Relaxed structures from a DFT study of these cases:
- an As dangling bond (backed by three Ga) with added F near the interface of HfO2 on GaAs(110)
- an As dangling bond (backed by three Ga) near the interface of HfO2 on GaAs(110)

They can include metastable forms and reference structures, such as a clean host or a free molecule. Learned potentials proposed many of the starting structures, and made any amorphous part.

A periodic cell (As48FGa48H4Hf39O78, net moment 1 μB), relaxed in HSE06:
218
Lattice="11.3358 0 0 0 12.0234 0 -0.0142 0.5917 27.5038" pbc="T T T"
Ga 8.24 2.269 0.099
As 1.275 0.109 0.297
As 6.931 4.373 0.28
Ga 2.86 2.049 0.426
As 1.357 4.043 0.431
Ga 8.723 10.381 0.471
Ga 8.533 6.164 0.631
As 7.37 8.321 0.645
Ga 2.682 10.156 0.57
As 1.316 8.079 0.713
Ga 2.659 6.03 0.792
Ga 5.884 0.188 2.146
As 9.849 2.182 2.178
Ga 0.052 0.234 2.4
As 4.331 2.115 2.402
Ga 5.691 4.17 2.404
As 4.341 10.249 2.36
Ga 0.007 4.09 2.455
As 4.366 6.213 2.483
Ga 5.733 8.251 2.494
As 9.993 10.255 2.545
As 9.984 6.141 2.562
Ga 11.282 8.203 2.698
As 7.103 0.174 4.287
Ga 8.545 2.156 4.28
As 1.473 0.216 4.422
Ga 2.964 2.164 4.444
As 7.109 4.147 4.413
As 1.521 4.168 4.388
Ga 2.912 10.242 4.403
Ga 2.916 6.192 4.467
Ga 8.497 6.157 4.499
As 1.52 8.203 4.534
As 7.136 8.203 4.491
Ga 8.524 10.233 4.49
Ga 5.743 0.175 6.348
As 10.013 2.22 6.281
Ga 0.088 4.213 6.369
Ga 5.709 4.168 6.435
As 4.29 10.213 6.432
Ga 0.061 0.193 6.45
As 4.313 2.167 6.478
As 4.314 6.186 6.486
As 9.95 6.184 6.466
Ga 0.067 8.167 6.503
Ga 5.697 8.214 6.467
As 10.012 10.177 6.451
As 7.551 12.194 8.002
Ga 8.655 2.287 8.322
As 1.482 4.19 8.379
Ga 2.877 2.164 8.485
As 7.098 4.177 8.46
Ga 2.884 6.191 8.491
Ga 8.509 6.196 8.467
As 1.467 8.181 8.503
As 7.093 8.219 8.489
Ga 8.663 10.106 8.503
Ga 2.869 10.214 8.464
As 1.438 12.205 8.497
F 5.102 12.138 8.726
As 10.021 2.22 10.344
Ga 0.092 4.215 10.372
Ga 5.634 4.181 10.468
As 4.258 6.201 10.533
As 9.941 6.175 10.453
Ga 0.086 8.127 10.535
Ga 5.64 8.225 10.488
As 10.046 10.148 10.532
Ga 0.051 12.212 10.549
As 4.113 2.267 10.604
As 4.043 10.081 10.609
Ga 5.26 12.167 10.575
As 7.241 12.165 12.056
Ga 8.471 2.265 12.206
As 1.47 4.207 12.388
Ga 8.388 6.206 12.351
As 7.03 4.191 12.451
As 7.026 8.218 12.468
Ga 8.557 10.115 12.476
As 1.406 8.069 12.626
Ga 2.638 10.161 12.621
Ga 2.823 2.181 12.689
Ga 2.971 6.139 12.675
As 1.333 12.237 12.69
Ga 5.712 12.094 13.902
As 9.948 2.335 14.195
Ga 11.258 4.51 14.187
As 9.614 6.252 14.43
Ga 11.124 8.185 14.443
As 4.184 10.239 14.429
Ga 5.694 4.159 14.545
Ga 5.652 8.24 14.527
As 4.376 2.045 14.568
Ga 11.075 12.242 14.648
As 9.75 10.2 14.68
As 4.297 6.179 14.769
H 8.877 2.402 15.261
O 1.101 5.034 15.472
O 6.516 11.714 15.57
H 6.616 8.461 15.738
O 7.01 4.13 15.977
O 0.382 8.022 16.321
O 0.068 0.749 16.52
Hf 4.365 11.962 16.616
Hf 8.311 5.621 16.751
Hf 1.558 6.261 16.832
O 8.65 7.907 17.226
O 9.052 3.824 17.317
Hf 10.228 9.078 17.34
O 6.524 6.31 17.447
Hf 7.227 11.614 17.372
O 3.071 1.221 17.46
O 5.86 1.198 17.467
O 2.738 10.785 17.483
Hf 6.922 2.871 17.637
O 3.234 7.505 17.636
O 8.531 1.318 17.714
Hf 10.385 2.346 17.66
O 2.892 4.93 17.704
O 5.375 10.528 17.748
O 8.974 10.671 17.82
O 5.092 3.793 17.873
Hf 4.631 5.956 18.02
O 0.253 5.572 18.088
Hf 1.293 12.219 18.063
O 1.076 2.482 18.213
Hf 3.206 3.04 18.39
Hf 3.705 9.319 18.47
O 8.718 5.968 18.748
O 0.068 10.442 18.666
Hf 7.418 7.583 18.934
O 10.816 0.954 19.14
O 10.626 7.971 19.066
O 5.274 7.768 19.234
O 7.246 11.8 19.484
Hf 9.314 11.729 19.598
O 7.155 3.233 19.669
O 10.416 3.476 19.682
Hf 10.544 5.968 19.661
O 2.157 9.101 19.862
O 7.678 9.287 19.884
O 1.939 0.698 19.985
O 4.342 2.159 20.047
O 4.908 5.247 19.992
O 2.253 3.767 20.054
O 4.219 10.373 20.209
Hf 0.721 2.429 20.438
Hf 0.166 9.191 20.373
Hf 6.282 10.494 20.657
O 7.247 6.831 20.831
Hf 8.777 3.411 20.935
O 8.932 1.27 20.98
Hf 5.527 3.469 20.975
O 0.672 6.391 21.058
O 10.122 10.624 21.079
Hf 3.495 0.608 21.246
O 9.403 5.302 21.236
Hf 5.26 6.816 21.262
O 3.29 7.082 21.452
Hf 2.271 5.173 21.568
O 5.425 12.117 21.619
O 10.062 8.066 21.68
Hf 3.127 9.177 21.738
O 5.289 8.839 21.882
O 0.167 1.299 22.085
O 0.905 3.703 22.118
O 7.218 4.343 22.122
O 1.145 8.934 22.226
O 4.11 4.285 22.253
O 7.534 10.863 22.345
O 2.898 1.878 22.594
Hf 8.173 6.272 22.587
O 3.06 11.072 22.559
O 5.931 2.327 22.716
Hf 9.203 9.59 22.741
Hf 9.674 0.911 22.87
O 9.321 3.003 22.855
Hf 0.206 7.261 23.06
O 5.878 6.521 23.183
O 7.749 8.28 23.334
O 1.785 5.907 23.383
Hf 6.263 12.284 23.409
O 9.99 6.075 23.62
Hf 0.961 2.42 23.745
O 10.036 11.156 23.796
Hf 5.809 8.66 23.914
O 3.54 8.851 23.944
O 7.917 1.15 24.042
Hf 4.231 3.046 23.972
Hf 7.603 3.193 24.013
O 10.263 8.614 24.18
O 5.544 10.613 24.302
O 4.596 0.958 24.488
O 7.815 5.332 24.481
O 10.727 1.454 24.611
Hf 3.423 11.381 24.553
O 1.729 12.444 24.664
O 2.429 3.228 24.838
O 4.015 5.045 24.791
O 0.19 4.243 24.898
O 5.929 3.546 25.018
Hf 5.822 5.691 25.2
O 0.893 7.292 25.164
Hf 2.039 5.26 25.287
O 0.971 9.882 25.33
Hf 9.823 5.103 25.373
Hf 11.317 11.677 25.395
O 5.702 7.632 25.561
Hf 2.559 8.547 25.671
O 8.829 3.385 25.777
Hf 10.749 8.582 26.081
O 3.43 10.32 26.307
O 3.124 6.777 26.412
O 9.758 6.791 26.567
O 10.032 10.438 26.595
H 3.908 2.619 26.775
H 6.457 8.857 26.953
As 7.069 0.704 27.457

A periodic cell (As48FGa48H4Hf39O78, charge -1), relaxed in HSE06:
218
Lattice="11.3358 0 0 0 12.0234 0 -0.0142 0.5917 27.5038" pbc="T T T"
Ga 8.216 2.273 0.11
As 1.24 0.109 0.294
As 6.896 4.375 0.273
Ga 2.831 2.047 0.416
As 1.318 4.042 0.42
Ga 8.693 10.383 0.473
Ga 8.494 6.171 0.619
As 7.33 8.327 0.639
Ga 2.658 10.16 0.562
As 1.286 8.084 0.707
Ga 2.622 6.029 0.789
Ga 5.86 0.191 2.201
As 9.809 2.181 2.187
Ga 0.016 0.234 2.405
As 4.295 2.118 2.391
Ga 5.653 4.176 2.405
As 4.307 10.25 2.352
Ga 11.3 4.093 2.453
As 9.944 6.144 2.545
As 4.314 6.211 2.491
Ga 5.692 8.245 2.498
As 9.952 10.256 2.547
Ga 11.241 8.204 2.694
Ga 8.496 2.15 4.298
As 1.429 0.217 4.425
As 7.05 0.176 4.364
Ga 2.91 2.178 4.42
As 1.451 4.164 4.397
As 7.078 4.156 4.405
Ga 2.86 10.232 4.38
Ga 2.853 6.19 4.484
Ga 8.473 6.159 4.496
As 1.456 8.205 4.541
As 7.102 8.195 4.484
Ga 8.477 10.236 4.499
As 9.922 2.2 6.32
Ga 5.642 0.177 6.44
Ga 11.325 0.192 6.448
As 4.263 2.209 6.428
Ga 0.03 4.185 6.408
Ga 5.674 4.185 6.43
As 4.245 10.176 6.382
As 4.266 6.187 6.489
As 9.926 6.183 6.462
Ga 0.02 8.187 6.538
Ga 5.662 8.198 6.464
As 9.941 10.186 6.468
Ga 8.534 2.192 8.354
As 1.468 4.16 8.382
As 7.077 4.175 8.45
As 7.183 12.188 8.36
As 1.339 0.184 8.489
Ga 2.886 2.094 8.475
Ga 2.826 6.193 8.498
Ga 8.487 6.191 8.46
As 1.46 8.218 8.506
As 7.08 8.214 8.475
Ga 8.564 10.185 8.501
Ga 2.885 10.297 8.453
F 4.281 12.189 8.48
Ga 5.524 12.188 10.177
As 9.961 2.221 10.357
Ga 0.061 4.205 10.355
As 4.214 2.214 10.542
Ga 5.621 4.192 10.458
As 4.246 6.207 10.522
As 9.923 6.176 10.45
Ga 0.057 8.14 10.512
Ga 5.638 8.219 10.477
As 9.987 10.147 10.529
As 4.169 10.153 10.534
Ga 11.319 12.211 10.543
As 7.224 12.172 12.131
Ga 8.454 2.243 12.259
As 1.498 4.179 12.345
Ga 8.384 6.213 12.362
As 7.029 4.196 12.451
As 7.024 8.225 12.473
Ga 8.537 10.15 12.503
Ga 2.717 10.19 12.526
Ga 2.888 2.149 12.611
As 1.435 8.102 12.578
As 1.358 12.232 12.637
Ga 2.96 6.141 12.652
Ga 5.684 12.096 13.91
As 9.996 2.334 14.206
Ga 11.305 4.495 14.163
As 9.66 6.246 14.418
Ga 11.168 8.196 14.419
As 4.151 10.236 14.431
Ga 5.684 4.161 14.528
Ga 5.638 8.248 14.518
As 4.347 2.054 14.576
Ga 11.126 12.233 14.615
As 9.792 10.198 14.685
As 4.283 6.183 14.766
H 8.96 2.377 15.31
O 1.129 5.031 15.46
O 6.475 11.696 15.599
H 6.585 8.466 15.748
O 7.012 4.136 15.969
O 0.402 8.022 16.319
O 0.082 0.742 16.513
Hf 4.368 11.957 16.605
Hf 8.32 5.617 16.73
Hf 1.568 6.265 16.816
O 8.656 7.91 17.213
O 9.056 3.825 17.31
Hf 10.233 9.081 17.317
O 6.531 6.312 17.439
Hf 7.222 11.617 17.38
O 3.079 1.214 17.472
O 5.862 1.206 17.472
O 2.732 10.781 17.481
Hf 10.389 2.339 17.628
Hf 6.923 2.877 17.626
O 3.237 7.508 17.634
O 8.535 1.318 17.705
O 2.894 4.935 17.707
O 5.37 10.532 17.773
O 8.968 10.666 17.819
O 5.094 3.796 17.868
Hf 4.634 5.96 18.002
O 0.258 5.572 18.072
Hf 1.298 12.22 18.055
O 1.079 2.486 18.204
Hf 3.207 3.042 18.382
Hf 3.701 9.321 18.466
O 8.722 5.967 18.733
O 0.058 10.446 18.667
Hf 7.424 7.581 18.918
O 10.817 0.963 19.127
O 10.625 7.966 19.056
O 5.276 7.769 19.227
O 7.252 11.804 19.489
Hf 10.546 5.959 19.643
Hf 9.323 11.728 19.585
O 7.154 3.236 19.663
O 10.417 3.486 19.676
O 2.148 9.098 19.858
O 7.667 9.283 19.88
O 1.931 0.698 19.985
O 4.338 2.16 20.046
O 2.251 3.767 20.049
O 4.905 5.247 19.986
O 4.204 10.374 20.21
Hf 0.716 2.433 20.426
Hf 0.156 9.185 20.364
Hf 6.274 10.495 20.643
O 7.246 6.828 20.819
Hf 8.776 3.412 20.925
O 8.934 1.272 20.97
Hf 5.523 3.472 20.968
O 0.665 6.39 21.05
O 10.115 10.623 21.074
Hf 3.488 0.608 21.24
O 9.398 5.304 21.227
Hf 5.258 6.823 21.244
O 3.286 7.081 21.445
Hf 2.266 5.175 21.561
O 5.417 12.116 21.612
O 10.051 8.065 21.675
Hf 3.116 9.177 21.734
O 5.28 8.842 21.876
O 0.158 1.302 22.076
O 0.898 3.705 22.11
O 7.214 4.342 22.115
O 4.101 4.281 22.248
O 1.135 8.931 22.221
O 7.522 10.861 22.338
O 2.888 1.875 22.59
Hf 8.165 6.27 22.577
O 3.049 11.073 22.554
O 5.923 2.325 22.709
Hf 9.191 9.59 22.733
O 9.313 3.001 22.849
Hf 9.666 0.91 22.86
Hf 0.193 7.26 23.054
O 5.87 6.52 23.169
O 7.737 8.279 23.327
O 1.776 5.909 23.377
Hf 6.254 12.281 23.401
O 9.978 6.073 23.615
Hf 0.948 2.421 23.735
O 10.023 11.156 23.789
Hf 5.797 8.657 23.906
O 3.525 8.852 23.94
O 7.908 1.147 24.035
Hf 4.22 3.045 23.965
Hf 7.596 3.191 24.008
O 10.249 8.614 24.172
O 5.535 10.612 24.296
O 4.586 0.957 24.481
O 7.805 5.331 24.474
Hf 3.411 11.382 24.546
O 10.715 1.454 24.602
O 1.715 12.442 24.66
O 2.416 3.231 24.825
O 4.003 5.045 24.789
O 0.176 4.241 24.886
O 5.918 3.544 25.008
Hf 5.813 5.688 25.192
O 0.874 7.29 25.157
Hf 2.025 5.26 25.283
O 0.949 9.882 25.324
Hf 9.811 5.101 25.371
Hf 11.301 11.678 25.393
O 5.686 7.627 25.55
Hf 2.537 8.548 25.667
O 8.813 3.386 25.777
Hf 10.725 8.584 26.078
O 3.409 10.322 26.299
O 3.101 6.779 26.409
O 9.731 6.796 26.556
O 10.005 10.439 26.587
H 3.871 2.614 26.757
H 6.418 8.88 26.946
As 7.034 0.711 27.489
